DFT results

Within DFT-r2SCAN, Hf5Au3 [P4/mmm] is found to have a volume of 20.1 Å³ per atom.
Within DFT-r2SCAN, tetragonal V7Mo3Cr2 [I4/mmm, tetragonal] is found to have a volume of 13.6 Å³ per atom.
tetragonal Cs4KAt5 [I4/mmm, tetragonal] was studied in r2SCAN+rVV10, where its volume equals 57.6 Å³ per atom.
Within DFT-r2SCAN, orthorhombic Sc2Pt2Al [Immm, orthorhombic] is found to have a volume of 18.2 Å³ per atom.
monoclinic ZnTi5N6 [C2/m, monoclinic] was studied in DFT-r2SCAN, where its volume equals 9.5 Å³ per atom.
tetragonal Li4CuZnGa2 [P-4m2, tetragonal] was studied in DFT-r2SCAN, where its volume equals 13.7 Å³ per atom.
monoclinic Na3Ho2ScTe6 [C2/m, monoclinic] was studied in r2SCAN+rVV10, where its volume equals 29.9 Å³ per atom.
Within DFT-r2SCAN, monoclinic La2CuTiO6 [P2_1/c, monoclinic] is found to have a volume of 12.3 Å³ per atom.
Within r2SCAN+rVV10, monoclinic CsSbBr4 [P2_1/c, monoclinic] is found to have a volume of 37.3 Å³ per atom.
Within r2SCAN+rVV10, BaHgNpBr6 [P312] is found to have a volume of 41.4 Å³ per atom.
YScMn2Si2C [Cm] was studied in DFT-r2SCAN, where its volume equals 15.5 Å³ per atom.
Within DFT-r2SCAN, rhombohedral LaMgAu4In2 [R-3m, rhombohedral] is found to have a volume of 21.5 Å³ per atom.
monoclinic Sc4Pt2Ga5 [P2/m, monoclinic] was studied in DFT-r2SCAN, where its volume equals 18.3 Å³ per atom.
MnAlGeO5 [Pnnm] was studied in r2SCAN+U, where its volume equals 12.2 Å³ per atom.
Within DFT-r2SCAN, orthorhombic VMn5Ru6 [Cmmm, orthorhombic] is found to have a volume of 13.4 Å³ per atom.
monoclinic TlAc2PuO8 [P2/m, monoclinic] was studied in DFT-r2SCAN, where its volume equals 16.1 Å³ per atom.